First-principles data

N2H4 adsorbed on amorphous SiO2 with 4.1 OH per nm² (coverage 0.69 per nm², intact) was studied in r2SCAN+rVV10 (remark: one small patch, and a learned potential made the glass; the surface is metastable, as it has a lower form), where its deformation energy of the surface equals 0.25 eV, its deformation energy of the adsorbate equals 0.00 eV, its interaction energy of the deformed adsorbate and surface equals -1.39 eV, its nonlocal dispersion term of the adsorption energy equals -0.17 eV, its zero-point energy change on adsorption equals 0.10 eV and its highest harmonic wavenumber of the adsorbate equals 3549 cm-1.
Si₃Ge (P-4m2) doped with 3.8×10²⁰ cm⁻³ phosphorus (3.12% of the Ge sites) (ordered alloy phase, periodic dopants in the neutral charge state, undoped r2SCAN lattice vectors, spin-orbit effects omitted) was studied in LAK on r2SCAN geometries (remark: not checked against measurements), where its shift of the valence band edge on doping (aligned at the host's cores) equals -0.027 eV, its spectral weight kept by the valence band edge equals 98 %, its share of the valence band edge on P equals 0.5 %, its shift of the conduction band edge on doping (aligned at the host's cores) equals -0.069 eV, its spectral weight kept by the conduction band edge equals 93 % and its share of the conduction band edge on P equals 5.0 %.
Within r2SCAN, 4H-SiC (P63mc) with a substitutional Ga concentration of 3.0×10²¹/cm³ (6.25% of Si lattice sites) (dopants: neutral and periodic, site: hexagonal, neighbors: 4 C, lattice: undoped r2SCAN, site symmetry: 3m, SOC: off) (remark: not checked against measurements; another form is close in energy, and other methods may prefer it; its carriers are neither clearly free nor bound) is found to have a band velocity relative to the undoped band's (corrected for the array's band folding, valence band, at the level that one hole per dopant would reach) of 0.87, a spectral weight kept by the unfolded band (valence band, at the level that one hole per dopant would reach) of 58 %, a share of the band on Ga (valence band, at the level that one hole per dopant would reach) of 13 % and a share of the band on the replaced atom before doping (valence band, at the level that one hole per dopant would reach) of 1.7 %.
Within HSE06, V_C–B_C in 3C-SiC (lowest-energy configuration for each charge state) (remark: not checked against measurements) is found to have a transition level above the valence band top at a hydrostatic volume change of -1.5% (0/-1) of 2.011 eV, a transition level above the valence band top at a hydrostatic volume change of +1.5% (0/-1) of 2.040 eV, a transition level above the valence band top at -2% biaxial strain in the (001) plane in the most favourable orientation (0/-1) of 1.657 eV, a transition level above the valence band top at +2% biaxial strain in the (001) plane in the most favourable orientation (0/-1) of 1.788 eV, a transition level above the valence band top at -1% strain under uniaxial stress along [110] in the most favourable orientation (0/-1) of 1.883 eV and a transition level above the valence band top at +1% strain under uniaxial stress along [110] in the most favourable orientation (0/-1) of 1.957 eV.
Within PBE0-D3(BJ)//ωB97X-D3(BJ), gaseous MgH2 (name: magnesium dihydride) (remark: not checked against measurements; the ion is at best metastable) is found to have an adiabatic electron affinity of 0.23 eV and an anion vertical detachment energy of 0.69 eV.
Within r2SCAN-D4//PBE0-D3(BJ), the gas-phase reaction Si(OMe)3(OSiH3) → Si(OMe)3 + OSiH3 (remark: not checked against measurements) is found to have a bond dissociation enthalpy at 298 K of 560.7 kJ/mol.
Within ωB97X-D3(BJ), an intermediate of the gas-phase protolysis Pt(MeCp)(CH3)3 + HI → Pt(MeCp)(CH3)2I + CH4 (singlet, of the bonds that change in the reaction only the original Pt-C and the new H-C are present) is found to have an entropy at 298 K and 1 bar relative to the separated reactants of -149.7 J/(mol K), a Pt-H distance (additional bond between the two reactants) of 1.90 Å, a Pt-H Mayer bond order (additional bond between the two reactants) of 0.20 and a total Hirshfeld charge on the first reactant's atoms of 0.63 e.
Within r2SCAN+rVV10 + spin-orbit coupling, h-BN (monolayer, freestanding) with In_B and an adjacent H adatom (remark: the conduction band edge is a weakly bound state; such values missed their lab check) is found to have a transition level below conduction band (+1/0) of 5.72 eV and a transition level below conduction band (0/-1) of 2.75 eV.